DFT results

Compound	Case	Method	Transition-state shift in the cell's outward dipole moment, referenced to the surface before the step [e Å]	Change in outward dipole moment per cell from the initial surface to the adsorbed products [e Å]
Si(110) surface with each topmost Si atom bonded to one H atom	etch step (*Si)(*SiH)SiCl2 + Cl2(g) → (*SiH)SiCl3 + *SiCl (Cl2 breaking the Si-Si back bond; once the site has reacted with 1 HCl), 1.25 nm² cell	r2SCAN+rVV10	-0.06	-0.14